Relaxed structures from a DFT study of these cases:
- an O vacancy with added 2 Cl near the interface of amorphous SiO2 on amorphous InGaZnO4
- an O vacancy near the interface of amorphous SiO2 on amorphous InGaZnO4

They can include metastable forms and reference structures, such as a clean host or a free molecule. Learned potentials proposed many of the starting structures, and made any amorphous part.

A periodic cell (Cl2Ga20In20O149Si35Zn20), relaxed in r2SCAN:
246
Lattice="11 0 0 0 11 0 0 0 26.3236" pbc="T T T"
O 4.783 10.3 0.049
Si 9.321 10.056 0.103
O 7.633 9.966 0.223
O 9.796 0.541 0.302
O 6.771 1.89 0.411
O 1.593 7.502 0.515
Zn 8.892 2.131 0.6
O 4.675 3.733 0.564
Zn 0.489 5.817 0.572
Ga 6.297 0.167 0.734
O 2.186 2.523 0.738
O 2.132 10.449 0.807
In 5.443 5.79 0.884
O 9.587 6.05 0.984
O 6.707 7.436 1.129
O 10.038 9.072 1.198
In 8.679 7.581 1.926
Ga 0.962 8.771 1.904
Zn 3.032 3.923 1.966
O 9.111 3.244 2.15
In 1.921 1.034 2.202
O 1.108 4.772 2.179
O 6.059 10.845 2.499
O 4.341 5.461 2.64
Zn 4.618 9.455 2.715
O 2.726 8.524 2.846
Ga 10.738 3.652 2.854
O 6.053 2.927 3.134
O 10.99 7.515 3.077
O 0.768 10.319 3.127
O 3.522 0.003 3.342
O 0.513 2.076 3.366
O 3.186 2.612 3.439
Zn 7.908 2.558 3.465
O 8.212 8.645 3.646
Ga 5.627 4.606 3.739
Zn 3.718 7.057 3.71
O 7.096 5.718 3.833
Zn 0.843 5.953 3.888
Zn 7.436 10.373 3.861
In 5.054 1.304 3.974
O 8.614 0.894 4.211
O 5.177 8.292 4.232
Ga 2.253 9.917 4.187
O 10.409 4.579 4.48
In 10.681 0.667 4.693
Zn 6.881 7.506 4.822
In 9.994 8.225 4.784
O 2.465 6.211 4.901
Ga 2.581 2.301 5.161
O 6.191 0.013 5.255
In 8.461 5.041 5.341
O 1.805 0.646 5.425
O 4.86 4.74 5.411
O 7.361 3.245 5.521
O 2.758 9.084 5.714
O 10.788 9.84 5.706
O 8.602 7.046 5.809
O 4.311 2.046 5.884
Zn 5.057 9.441 5.944
O 0.233 7.013 6.098
Ga 3.235 5.09 6.25
In 7.947 1.316 6.334
O 10.121 1.931 6.33
O 1.905 3.668 6.278
Zn 10.889 3.717 6.336
Ga 1.932 7.606 6.47
Ga 5.723 3.619 6.662
O 6.293 8.115 6.868
O 8.364 10.501 7.213
O 9.488 4.854 7.256
In 2.085 10.575 7.299
O 3.085 6.497 7.413
O 4.3 10.355 7.528
Ga 4.537 1.181 7.63
O 6.219 1.974 7.583
O 6.659 4.984 7.638
Ga 10.118 6.65 7.561
Zn 10.184 9.788 7.561
O 4.066 4.004 7.819
Ga 7.608 8.957 7.853
O 1.52 8.683 8.097
O 2.754 1.437 8.183
Zn 5.726 6.751 8.157
Ga 2.388 3.217 8.344
O 9.265 8.14 8.284
O 0.337 0.057 8.419
Zn 10.366 1.701 8.371
O 8.516 2.322 8.54
Ga 8.038 4.143 8.611
O 0.552 3.319 8.734
O 0.481 6.21 8.836
O 4.422 7.943 9.255
In 2.36 7.18 9.371
Ga 6.828 1.698 9.458
O 6.968 9.482 9.506
O 5.025 1.016 9.623
Zn 4.871 4.256 9.699
In 4.849 9.922 9.694
Ga 10.93 4.726 9.77
O 9.086 5.058 9.86
O 6.641 3.5 10.033
Zn 0.837 9.825 10.009
O 6.553 6.598 10.077
O 3.09 3.301 10.163
O 3.751 5.816 10.418
O 2.72 10.358 10.375
In 2.995 1.354 10.75
Ga 8.171 6.319 10.839
Ga 4.989 7.191 10.926
O 10.335 10.681 10.888
O 7.544 0.874 10.959
In 8.416 9.896 10.959
O 1.522 8.182 11.177
O 0.724 5.03 11.401
Zn 2.65 4.646 11.521
O 9.776 2.692 11.634
O 9.22 7.586 11.582
O 4.806 9.004 11.734
In 7.726 2.65 12.059
Ga 10.603 1.087 12.151
O 1.387 1.695 12.153
In 0.27 6.992 12.431
O 3.836 0.547 12.51
In 2.81 9.519 12.491
Cl 7.582 5.053 12.662
O 7.494 9.401 12.755
O 5.747 2.508 12.872
Zn 10.88 3.857 12.859
Cl 5.032 6.657 13.07
O 3.516 4.39 13.219
O 9.756 10.833 13.412
Si 4.94 1.202 13.486
Ga 5.745 9.061 13.495
O 10.188 5.565 13.647
O 1.97 6.574 13.575
Zn 8.568 7.965 13.574
O 1.317 10.3 13.771
O 5.932 0.007 13.917
Zn 7.856 0.055 13.937
O 10.457 8.338 13.883
O 10.691 2.137 14.068
O 8.094 1.99 14.168
Si 2.437 5.196 14.207
Si 10.822 9.874 14.223
In 1.878 1.926 14.261
O 1.347 4.016 14.325
O 4.027 9.197 14.431
In 5.128 3.89 14.451
O 4.1 1.974 14.669
O 6.874 7.918 14.685
Si 9.419 2.383 15.037
Si 9.824 5.402 15.207
O 6.311 5.205 15.359
O 9.271 3.917 15.49
O 3.349 5.391 15.577
O 8.658 6.456 15.598
Si 7.03 6.603 15.663
O 10.44 10.082 15.799
Si 4.017 9.473 16.046
O 0.084 5.676 16.176
O 1.703 1.691 16.253
O 9.577 1.517 16.393
O 5.351 10.305 16.41
O 7.881 10.63 16.466
O 2.739 10.286 16.588
Si 9.472 10.951 16.748
O 4.175 8.112 16.902
O 4.386 3.575 16.981
Si 3.497 4.941 17.133
Si 6.489 0.021 17.247
O 6.607 7.053 17.159
Si 2.361 0.709 17.303
O 6.206 1.629 17.287
O 2.017 4.737 17.746
Si 0.536 5.42 17.685
Si 4.896 2.353 17.94
Si 5.187 7.304 17.873
O 3.709 1.279 18.049
O 4.359 5.919 18.086
O 0.598 6.905 18.33
O 9.832 10.656 18.285
O 1.323 0.472 18.526
O 10.494 4.493 18.507
O 6.521 10.496 18.778
Si 10.865 0.527 19.192
O 10.158 1.977 19.292
O 5.623 8.043 19.261
O 5.318 2.998 19.367
O 2.613 8.122 19.575
Si 1.211 7.324 19.744
Si 10.325 3.496 19.769
Si 5.862 9.535 19.892
O 4.358 9.961 20.342
O 3.119 3.834 20.485
O 1.51 5.984 20.579
O 0.202 8.287 20.561
O 0.637 3.514 20.692
Si 4.711 3.75 20.66
O 9.078 3.978 20.704
O 0.026 10.912 20.67
O 5.217 5.286 20.825
Si 3.339 8.821 20.853
Si 1.804 4.504 21.117
O 6.733 9.637 21.241
Si 0.589 9.61 21.43
O 4.055 7.629 21.712
O 2.188 9.579 21.698
O 5.046 2.923 22
Si 4.999 6.351 22.029
Si 8.839 3.87 22.301
O 6.478 6.874 22.363
O 7.6 2.893 22.595
O 1.918 4.656 22.715
O 8.894 7.925 22.825
Si 6.8 10.263 22.754
O 6.11 0.725 22.858
O 10.907 9.587 22.874
Si 6.147 2.323 23.01
O 10.204 3.39 23.013
O 8.512 5.315 23.012
O 8.393 10.497 23.037
Si 7.827 6.787 23.204
O 4.371 5.521 23.297
Si 9.436 9.334 23.438
O 6.148 9.275 23.829
Si 2.927 5.047 23.9
O 5.771 2.79 24.52
Si 10.609 3.433 24.586
O 2.388 6.356 24.706
O 0.777 2.347 24.832
O 3.001 3.704 24.814
O 7.548 6.847 24.807
O 9.592 9.271 25.033
O 3.03 0.932 25.131
O 2.865 9.093 25.067
O 10.942 4.931 25.166
O 9.175 3.168 25.336
Si 2.281 2.372 25.445
In 8.735 5.256 25.647
Si 2.785 7.582 25.698
In 6.235 8.436 25.655
Si 3.183 10.479 25.895
Si 5.971 3.182 26.081
O 4.34 7.277 26.168
O 6.896 4.525 26.269

A periodic cell (Cl2Ga20In20O149Si35Zn20, charge +1, net moment 1 μB), relaxed in r2SCAN:
246
Lattice="11 0 0 0 11 0 0 0 26.3236" pbc="T T T"
Si 9.321 10.054 0.148
O 4.746 10.279 0.071
O 7.628 9.963 0.19
O 6.737 1.892 0.371
O 9.788 0.52 0.482
O 1.518 7.471 0.527
Zn 8.861 2.123 0.588
O 4.644 3.745 0.574
Zn 0.45 5.754 0.62
Ga 6.285 0.165 0.692
O 2.153 2.505 0.747
O 2.107 10.439 0.808
In 5.386 5.8 0.905
O 9.541 5.987 1.015
O 6.628 7.465 1.176
O 9.975 9.007 1.233
In 8.617 7.516 1.933
Ga 0.876 8.674 1.937
Zn 3.002 3.875 1.983
In 1.88 0.985 2.194
O 9.098 3.162 2.187
O 1.071 4.717 2.243
O 6.051 10.793 2.453
Zn 4.587 9.375 2.597
O 4.305 5.407 2.671
O 2.669 8.434 2.823
Ga 10.709 3.574 2.905
O 6.043 2.851 3.071
O 10.941 7.438 3.134
O 0.739 10.245 3.137
O 3.506 10.912 3.317
O 0.545 2.027 3.45
Zn 7.9 2.412 3.461
O 3.205 2.539 3.461
Ga 5.581 4.5 3.729
Zn 3.655 6.993 3.726
O 8.154 8.494 3.716
Zn 7.42 10.259 3.775
In 5.04 1.231 3.902
O 7.04 5.604 3.954
Zn 0.784 5.872 3.962
Ga 2.251 9.81 4.15
O 8.644 0.718 4.168
O 5.127 8.243 4.153
O 10.332 4.48 4.536
In 10.686 0.525 4.682
Zn 6.805 7.392 4.836
In 9.928 8.116 4.844
O 2.45 6.106 4.97
Ga 2.568 2.186 5.162
O 6.194 10.957 5.182
O 1.807 0.528 5.432
O 7.323 2.921 5.407
O 4.811 4.512 5.409
In 8.337 4.845 5.471
O 2.718 8.953 5.682
Zn 5.023 9.491 5.789
O 10.78 9.714 5.772
O 4.292 1.847 5.936
O 8.591 6.88 5.942
O 0.201 6.882 6.094
In 7.945 1.087 6.303
O 10.126 1.778 6.335
O 1.904 3.536 6.323
Zn 10.883 3.578 6.281
Ga 3.244 4.959 6.282
Ga 1.879 7.495 6.476
Ga 5.587 3.23 6.576
O 6.195 8.142 6.729
O 8.338 10.297 7.209
O 6.935 4.389 7.257
O 9.549 4.662 7.338
In 2.038 10.42 7.26
O 3.156 6.448 7.434
Ga 10.008 6.531 7.508
O 6.184 1.654 7.635
Zn 10.151 9.642 7.64
O 4.236 10.094 7.567
Ga 4.507 0.892 7.755
O 4.049 3.863 7.842
Zn 4.799 7.441 7.831
Ga 7.536 8.775 7.851
O 1.526 8.533 8.101
O 2.744 1.248 8.263
Zn 10.409 1.551 8.333
Ga 2.381 3.039 8.378
O 9.198 8.001 8.357
O 0.36 10.894 8.482
O 8.54 2.053 8.564
Ga 8.114 3.862 8.629
O 0.557 3.158 8.816
Cl 6.386 6.01 8.816
O 0.454 6.078 8.758
Ga 6.827 1.446 9.455
In 2.221 7.028 9.485
O 6.859 9.366 9.487
O 4.179 7.86 9.607
Zn 4.833 4.149 9.714
Ga 10.851 4.633 9.696
O 4.981 0.788 9.764
O 8.989 4.952 9.914
O 6.648 3.301 9.969
In 4.801 9.727 10.033
Zn 0.868 9.742 10.075
O 3.095 3.16 10.21
O 3.637 5.644 10.625
O 2.733 10.228 10.795
O 10.209 10.444 10.839
In 2.986 1.24 10.884
Ga 8.098 6.219 10.937
O 7.546 0.692 10.988
In 8.305 9.626 10.975
O 1.36 8.098 11.137
O 6.552 7.057 11.237
O 0.601 5.011 11.346
O 9.652 2.62 11.521
Ga 4.788 6.85 11.485
Zn 2.482 4.374 11.597
O 9.202 7.499 11.621
Ga 10.435 0.976 11.833
In 7.623 2.581 11.943
O 1.157 1.651 11.969
O 4.649 8.694 12.112
In 0.185 6.963 12.418
O 5.633 2.66 12.608
Zn 10.737 3.834 12.67
Cl 7.673 4.918 12.847
In 2.641 9.124 12.788
O 7.556 9.483 12.931
O 3.532 1.048 12.958
O 4.495 5.874 13.227
O 9.85 0.09 13.434
O 2.42 4.332 13.511
O 2.13 7.067 13.504
Si 4.973 1.488 13.585
Zn 8.514 7.919 13.589
Ga 5.718 9.208 13.609
O 5.883 0.152 13.668
O 10.355 5.528 13.704
O 10.432 8.456 13.777
Zn 7.858 0.198 13.893
O 1.304 10.364 13.872
In 1.745 1.647 14.037
Si 3.009 5.788 13.983
O 8.157 2.106 14.12
O 10.826 2.641 14.18
Si 10.76 9.967 14.216
In 5.402 4.165 14.284
O 6.572 7.771 14.482
O 4.017 9.275 14.581
O 4.754 2.333 14.928
Si 9.441 2.577 15.032
Si 9.795 5.502 15.22
O 8.632 6.668 15.361
O 9.127 4.078 15.562
O 6.37 5.268 15.611
O 3.39 5.725 15.569
Si 6.979 6.726 15.658
O 10.313 10.105 15.773
O 1.994 1.952 15.987
O 0.024 5.791 16.204
Si 4.029 9.705 16.16
O 9.686 1.614 16.305
O 5.349 10.62 16.322
O 7.853 10.83 16.49
O 2.713 10.504 16.621
Si 9.454 0.076 16.735
O 4.359 3.803 17.051
Si 3.542 5.184 17.105
O 6.672 7.361 17.11
O 4.248 8.453 17.137
Si 2.409 1.008 17.201
Si 6.468 0.236 17.285
O 6.259 1.838 17.395
O 2.053 4.998 17.71
Si 0.539 5.579 17.708
Si 4.913 2.582 17.948
Si 5.283 7.508 17.941
O 3.728 1.489 18.032
O 4.44 6.137 18.06
O 1.221 0.947 18.293
O 9.86 10.804 18.261
O 0.541 7.061 18.359
O 10.541 4.599 18.522
O 6.446 10.594 18.769
Si 10.869 0.749 19.126
O 10.03 2.116 19.335
O 5.331 3.161 19.404
O 5.764 8.117 19.368
O 2.597 8.148 19.664
Si 10.312 3.628 19.796
Si 1.147 7.433 19.796
Si 5.877 9.643 19.946
O 3.111 4.049 20.442
O 4.351 9.997 20.377
O 0.227 0.084 20.543
O 1.333 6.07 20.632
O 0.163 8.45 20.572
O 0.645 3.554 20.692
Si 4.692 3.892 20.68
O 9.099 4.18 20.738
O 5.252 5.4 20.894
Si 3.332 8.871 20.923
Si 1.768 4.602 21.12
O 6.752 9.799 21.285
Si 0.604 9.778 21.402
O 4.052 7.7 21.802
O 2.184 9.649 21.756
O 4.963 3.02 22.013
Si 5.01 6.434 22.114
Si 8.82 3.985 22.319
O 6.483 6.97 22.464
O 7.537 3.048 22.552
O 1.925 4.701 22.716
O 10.835 9.848 22.798
Si 6.756 10.377 22.82
O 6.075 0.844 22.888
O 8.907 8.047 22.879
Si 6.1 2.444 22.999
O 10.164 3.428 23.02
O 8.54 5.414 23.099
O 8.331 10.607 23.176
Si 7.855 6.898 23.268
O 4.372 5.574 23.363
Si 9.439 9.476 23.469
Si 2.92 5.061 23.921
O 6.067 9.38 23.865
O 5.751 2.907 24.515
Si 10.579 3.422 24.592
O 2.348 6.347 24.738
O 0.746 2.332 24.832
O 2.967 3.702 24.819
O 7.579 6.943 24.876
O 3.01 0.929 25.136
O 2.814 9.082 25.08
O 9.71 9.382 25.05
O 10.916 4.906 25.202
O 9.138 3.148 25.329
Si 2.252 2.366 25.447
In 8.711 5.252 25.634
Si 2.725 7.577 25.723
In 6.179 8.453 25.66
Si 3.147 10.472 25.893
Si 5.948 3.215 26.087
O 4.281 7.293 26.213
O 6.877 4.553 26.315

A periodic cell (Cl2Ga20In20O149Si35Zn20, charge +2), relaxed in r2SCAN:
246
Lattice="11 0 0 0 11 0 0 0 26.3236" pbc="T T T"
O 6.853 4.569 0.02
Si 9.371 10.101 0.137
O 4.739 10.325 0.066
O 7.706 10.108 0.227
O 6.753 1.932 0.433
O 9.949 0.588 0.515
Zn 8.803 2.159 0.49
Zn 0.529 5.778 0.497
O 1.984 2.447 0.633
O 4.619 3.72 0.63
O 1.611 7.476 0.553
Ga 6.251 0.197 0.705
O 2.058 10.393 0.759
In 5.426 5.831 0.995
O 9.63 6.074 0.971
O 6.71 7.507 1.168
O 10.062 9.081 1.194
In 0.851 0.89 1.525
Zn 2.995 3.652 1.935
In 8.715 7.578 1.943
Ga 1.001 8.695 1.933
O 9.154 3.351 1.968
O 1.171 4.787 2.141
O 6.05 10.865 2.475
O 4.348 5.473 2.729
Ga 10.756 3.718 2.756
O 2.766 8.616 2.825
Zn 4.729 9.397 2.772
O 10.98 7.564 3.149
O 0.712 10.338 3.079
O 0.479 2.09 3.169
Zn 7.976 2.581 3.237
O 6.146 2.973 3.273
O 3.373 2.552 3.483
Zn 3.664 7.072 3.706
O 8.232 8.619 3.654
Zn 7.599 10.415 3.687
Zn 0.855 5.974 3.84
Ga 5.563 4.612 3.859
O 8.71 0.989 3.965
In 5.138 1.321 4.008
O 7.081 5.656 3.95
Ga 2.263 10.04 4.113
O 3.967 10.623 4.149
O 5.201 8.16 4.248
O 10.45 4.577 4.415
In 10.701 0.725 4.618
O 2.409 6.273 4.936
Zn 6.907 7.511 4.886
In 10.02 8.333 4.884
Ga 2.612 2.271 5.112
O 6.507 0.069 5.213
In 8.559 5.057 5.289
O 1.715 0.684 5.362
O 4.772 4.573 5.526
O 7.711 2.99 5.605
O 1.748 9.117 5.592
Zn 5.147 9.675 5.673
O 9.825 10.158 5.829
O 8.595 7.047 5.86
O 4.246 1.875 5.985
O 1.931 3.65 6.205
Ga 3.145 5.091 6.211
O 0.117 6.988 6.156
In 8.114 0.983 6.327
O 10.243 1.918 6.289
Zn 10.955 3.721 6.272
Ga 1.784 7.589 6.567
O 7.104 3.863 6.673
Ga 5.283 3.219 6.805
O 6.201 8.367 6.834
O 4.045 10.084 7.248
In 1.965 10.541 7.218
O 9.525 4.776 7.252
O 3.11 6.537 7.395
O 6.122 1.647 7.615
Ga 9.945 6.642 7.554
Zn 4.842 7.422 7.819
Zn 9.929 9.903 7.811
Ga 4.552 0.711 7.878
O 4.058 3.986 8.025
O 7.943 10.628 8.018
Ga 7.433 8.804 8.116
Cl 6.686 5.886 8.17
O 1.562 8.636 8.24
Zn 10.559 1.735 8.285
O 9.186 8.166 8.316
O 2.814 1.257 8.402
O 8.662 2.096 8.415
O 0.341 0.001 8.45
Ga 8.075 3.851 8.521
Ga 2.537 3.064 8.622
O 0.696 3.292 8.822
O 0.351 6.194 8.81
Ga 7.11 1.131 9.22
In 2.204 7.041 9.523
O 4.239 7.725 9.602
O 5.129 0.461 9.708
Ga 10.807 4.697 9.686
O 6.762 3.1 9.834
O 8.943 4.884 9.868
O 6.881 8.772 9.893
Zn 5.059 4.118 9.975
Zn 0.95 9.665 10.031
In 4.903 9.504 10.307
O 3.311 3.075 10.395
O 3.241 5.668 10.741
O 10.308 10.334 10.823
O 7.637 0.503 10.891
In 3.064 1.104 10.935
O 6.048 5.695 10.884
Ga 7.841 6.014 10.882
O 2.839 10.082 10.912
In 8.431 9.501 11.116
O 1.308 8.05 11.213
O 0.479 4.928 11.378
O 9.636 2.48 11.468
Zn 2.33 4.22 11.643
Ga 4.62 6.59 11.555
O 8.901 7.303 11.635
Ga 10.503 0.884 11.829
In 7.599 2.403 11.797
O 1.204 1.617 11.921
O 4.726 8.386 12.198
In 0.143 6.852 12.422
O 5.659 2.524 12.538
Zn 10.523 3.778 12.646
Cl 7.765 4.735 12.913
In 2.607 8.951 12.867
O 3.521 1.028 13.019
O 7.557 9.363 13.041
O 4.424 5.61 13.271
O 9.829 10.992 13.38
O 2.106 6.867 13.523
O 5.855 0.029 13.609
Si 5 1.403 13.579
O 2.308 4.125 13.583
O 10.325 5.461 13.739
Zn 8.478 7.751 13.663
O 10.363 8.365 13.693
Ga 5.728 9.076 13.699
O 1.282 10.231 13.847
Zn 7.838 0.109 13.953
In 1.798 1.866 14.013
Si 2.947 5.576 14.048
O 8.13 2.01 14.126
O 10.777 2.564 14.124
Si 10.741 9.869 14.167
In 5.577 4.058 14.254
O 6.539 7.571 14.495
O 4.015 9.16 14.602
O 4.877 2.265 14.921
Si 9.422 2.477 15.024
Si 9.797 5.402 15.265
O 8.628 6.562 15.443
O 9.137 3.971 15.595
O 3.325 5.599 15.621
O 6.368 5.143 15.713
Si 6.973 6.6 15.732
O 10.254 9.973 15.722
O 2.043 1.939 15.984
O 0.06 5.697 16.2
Si 4.014 9.639 16.177
O 9.722 1.501 16.272
O 5.345 10.552 16.303
O 7.84 10.769 16.465
O 2.698 10.451 16.596
Si 9.452 10.971 16.705
O 4.339 3.709 17.111
O 6.652 7.302 17.145
Si 2.41 0.958 17.181
Si 3.524 5.087 17.156
O 4.237 8.408 17.178
Si 6.461 0.164 17.282
O 6.251 1.759 17.443
Si 0.538 5.52 17.721
O 2.041 4.922 17.787
Si 4.899 2.491 18
Si 5.261 7.443 17.974
O 3.724 1.385 18.052
O 4.424 6.069 18.08
O 1.198 0.905 18.242
O 9.86 10.726 18.235
O 0.523 7.015 18.341
O 10.502 4.561 18.508
O 6.457 10.491 18.751
Si 10.855 0.705 19.082
O 10.013 2.069 19.298
O 5.744 8.043 19.407
O 5.293 3.069 19.466
O 2.574 8.106 19.644
Si 10.279 3.579 19.77
Si 1.116 7.407 19.777
Si 5.863 9.585 19.947
O 4.336 9.957 20.349
O 0.232 0.07 20.509
O 3.089 4.063 20.468
O 0.138 8.44 20.54
O 1.28 6.059 20.644
O 0.61 3.538 20.678
Si 4.663 3.86 20.71
O 9.034 4.124 20.677
O 5.277 5.354 20.909
Si 3.314 8.835 20.895
Si 1.723 4.593 21.119
O 6.716 9.776 21.3
Si 0.601 9.764 21.363
O 2.174 9.617 21.732
O 4.032 7.666 21.782
O 4.889 3.015 22.073
Si 5.007 6.416 22.1
Si 8.763 3.994 22.259
O 6.457 6.989 22.488
O 7.473 3.082 22.558
O 1.879 4.7 22.725
O 10.839 9.853 22.765
Si 6.753 10.393 22.813
O 6.052 0.847 22.896
O 10.118 3.433 22.939
O 8.888 8.081 22.896
Si 6.059 2.446 23.021
O 8.537 5.438 23.018
O 8.335 10.654 23.123
Si 7.854 6.902 23.25
O 4.354 5.565 23.351
Si 9.435 9.521 23.427
Si 2.911 5.045 23.901
O 6.119 9.409 23.912
Si 10.548 3.426 24.494
O 5.738 2.877 24.56
O 0.709 2.312 24.7
O 2.972 3.67 24.784
O 2.362 6.305 24.786
O 7.61 6.922 24.869
O 9.73 9.51 25.016
O 2.96 0.894 25.084
O 2.876 9.054 25.067
O 9.106 3.145 25.241
O 10.891 4.887 25.151
Si 2.209 2.344 25.341
In 8.714 5.253 25.668
Si 2.797 7.556 25.724
In 6.226 8.438 25.662
Si 3.152 10.461 25.869
Si 5.919 3.233 26.119
O 4.353 7.272 26.198

A periodic cell (Cl2Ga20In20O149Si35Zn20), relaxed in r2SCAN:
246
Lattice="11 0 0 0 11 0 0 0 26.3236" pbc="T T T"
Si 9.296 10.06 0.111
O 7.603 9.964 0.177
O 4.688 10.275 0.212
O 9.751 0.538 0.395
O 6.721 1.899 0.364
O 1.541 7.479 0.541
Zn 8.848 2.138 0.64
O 4.631 3.769 0.587
Zn 0.488 5.766 0.615
Ga 6.28 0.176 0.711
O 2.159 2.527 0.768
O 2.018 10.438 0.806
In 5.425 5.793 0.961
O 9.59 6 1.043
O 6.74 7.407 1.179
O 9.985 9.045 1.202
Ga 0.87 8.759 1.921
Zn 3.005 3.92 2.022
In 8.721 7.529 2.02
In 1.859 1.031 2.203
O 9.103 3.22 2.191
O 1.097 4.783 2.26
Zn 4.565 9.485 2.532
O 6.089 10.873 2.478
O 4.336 5.44 2.714
O 2.585 8.501 2.844
Ga 10.7 3.673 2.931
O 6.05 2.939 3.079
O 0.718 10.347 3.129
O 10.866 7.535 3.155
O 3.489 10.986 3.276
O 0.547 2.118 3.437
Zn 7.918 2.524 3.517
O 3.238 2.615 3.502
Zn 3.631 7.061 3.667
Ga 5.607 4.556 3.811
O 8.161 8.544 3.762
Zn 7.417 10.321 3.846
In 5.049 1.305 3.903
Zn 0.746 5.979 3.99
O 5.1 8.309 4.014
O 7.064 5.666 4.08
O 8.653 0.788 4.169
Ga 2.225 9.896 4.161
O 10.313 4.605 4.536
In 10.698 0.621 4.671
Zn 6.736 7.48 4.765
O 2.454 6.192 4.948
In 9.923 8.24 4.93
Ga 2.624 2.276 5.207
O 6.116 10.996 5.18
O 1.872 0.616 5.423
O 7.351 2.987 5.419
O 4.845 4.596 5.493
In 8.254 4.941 5.712
O 2.82 9.044 5.671
O 0 9.792 5.724
Zn 4.949 9.519 5.758
O 4.341 1.95 5.995
O 0.254 6.997 6.133
O 8.639 7.016 6.111
Zn 10.917 3.717 6.24
In 7.975 1.165 6.314
O 10.196 1.888 6.309
O 1.94 3.624 6.323
Ga 3.229 5.018 6.257
Ga 1.953 7.588 6.463
O 6.133 8.174 6.616
Ga 5.645 3.315 6.686
O 8.432 10.191 6.709
In 2.095 10.519 7.245
O 9.629 4.737 7.387
O 3.177 6.473 7.418
O 6.898 4.437 7.463
Zn 10.21 9.858 7.545
Ga 10.038 6.687 7.562
Ga 7.622 8.827 7.645
O 4.249 10.162 7.613
O 6.258 1.612 7.677
Ga 4.558 0.964 7.764
Zn 4.966 7.187 7.815
O 4.125 3.942 7.982
O 1.638 8.619 8.118
O 2.815 1.329 8.323
Zn 10.548 1.691 8.286
O 0.444 0.008 8.449
O 9.377 8.314 8.379
O 8.613 1.876 8.516
Ga 2.506 3.128 8.534
Ga 8.045 3.672 8.665
Cl 7.113 6.804 8.809
O 0.669 3.249 8.863
O 0.35 6.203 8.861
O 6.971 9.822 9.202
Ga 6.927 1.104 9.502
In 2.193 7.092 9.476
O 4.329 7.707 9.561
Ga 10.759 4.667 9.656
O 5.027 0.717 9.837
In 4.772 9.654 9.8
Zn 5.022 4.046 9.889
O 6.734 3.026 9.975
O 8.905 4.711 9.97
Zn 0.923 9.746 10.007
O 3.24 3.141 10.354
O 3.147 5.778 10.748
In 8.414 9.394 10.73
O 10.23 10.361 10.711
Ga 7.781 5.93 10.844
O 2.814 10.125 10.757
In 3.082 1.16 10.909
O 5.947 5.527 10.898
O 7.708 0.602 11.147
O 1.256 8.115 11.164
O 0.452 4.951 11.351
O 9.687 2.563 11.494
Ga 4.602 6.62 11.483
O 8.87 7.278 11.49
Zn 2.322 4.28 11.621
Ga 10.413 0.894 11.717
O 1.174 1.488 11.892
In 7.648 2.616 11.893
O 4.658 8.406 12.098
In 0.114 6.847 12.361
O 5.64 2.56 12.584
O 7.403 9.273 12.599
Zn 10.694 3.766 12.707
In 2.612 8.967 12.744
O 3.534 0.978 12.998
Cl 7.681 4.894 12.996
Zn 7.812 0.125 13.266
O 4.365 5.692 13.268
O 9.807 10.973 13.293
O 2.232 4.219 13.542
O 2.034 6.955 13.513
Zn 8.396 7.818 13.462
Ga 5.684 9.098 13.545
O 5.873 0.023 13.618
Si 5.003 1.397 13.587
O 10.275 8.354 13.616
O 10.318 5.461 13.733
O 1.233 10.205 13.825
In 1.688 1.514 13.977
O 8.122 1.979 14.014
Si 2.873 5.65 14.013
O 10.782 2.489 14.145
Si 10.666 9.845 14.108
In 5.422 4.085 14.257
O 6.641 7.737 14.481
O 3.998 9.192 14.537
O 4.847 2.243 14.938
Si 9.374 2.42 14.967
Si 9.75 5.37 15.245
O 9.085 3.925 15.522
O 8.613 6.534 15.474
O 6.253 5.267 15.628
O 3.239 5.645 15.601
Si 6.973 6.673 15.691
O 10.182 9.952 15.657
O 2.028 1.894 15.905
Si 3.995 9.637 16.117
O 9.605 1.456 16.241
O 0.003 5.6 16.22
O 5.303 10.557 16.32
O 2.672 10.438 16.563
O 7.801 10.658 16.648
Si 9.393 10.92 16.687
O 4.328 3.739 17.041
Si 2.406 0.955 17.131
Si 3.489 5.107 17.115
O 6.622 7.341 17.12
O 4.181 8.384 17.105
Si 6.411 0.157 17.314
O 6.246 1.77 17.403
Si 0.5 5.438 17.73
O 2.026 4.894 17.786
Si 4.891 2.514 17.925
Si 5.217 7.457 17.927
O 3.717 1.41 17.986
O 4.392 6.076 18.053
O 1.218 0.95 18.221
O 9.943 10.661 18.178
O 0.445 6.931 18.364
O 10.515 4.45 18.549
O 6.288 10.575 18.823
Si 10.893 0.64 19.054
O 10.015 1.97 19.343
O 5.268 3.092 19.396
O 5.663 8.07 19.368
O 2.49 8.028 19.674
Si 10.299 3.477 19.819
Si 1.034 7.321 19.802
Si 5.743 9.591 19.969
O 4.208 9.908 20.394
O 3.085 4.038 20.489
O 0.306 10.964 20.451
O 0.054 8.347 20.573
O 0.632 3.428 20.727
Si 4.667 3.834 20.68
O 9.074 4.024 20.745
O 1.204 5.967 20.657
O 5.278 5.325 20.89
Si 3.234 8.743 20.932
Si 1.712 4.527 21.155
O 6.599 9.742 21.326
Si 0.538 9.677 21.377
O 3.999 7.587 21.782
O 2.088 9.466 21.811
O 4.944 2.96 22.009
Si 4.996 6.357 22.103
Si 8.793 3.901 22.33
O 6.445 6.94 22.475
O 7.517 2.959 22.594
O 10.726 9.862 22.736
O 1.879 4.673 22.75
O 8.867 8.002 22.848
Si 6.646 10.323 22.856
O 5.986 0.797 22.953
Si 6.058 2.398 23.027
O 10.143 3.383 23.05
O 8.507 5.361 23.031
Si 7.837 6.834 23.243
O 8.227 10.548 23.173
O 4.36 5.496 23.347
Si 9.362 9.441 23.441
Si 2.908 5.028 23.932
O 5.974 9.338 23.928
O 5.707 2.907 24.526
Si 10.569 3.417 24.619
O 2.962 3.673 24.826
O 2.39 6.329 24.763
O 0.734 2.324 24.867
O 7.594 6.89 24.855
O 9.658 9.353 25.019
O 2.838 9.069 25.11
O 3.002 0.913 25.176
O 10.921 4.91 25.201
O 9.134 3.165 25.371
Si 2.243 2.354 25.473
In 8.719 5.256 25.698
In 6.231 8.399 25.699
Si 2.757 7.562 25.753
Si 3.117 10.458 25.941
Si 5.926 3.221 26.096
O 6.872 4.546 26.316
O 4.312 7.286 26.26
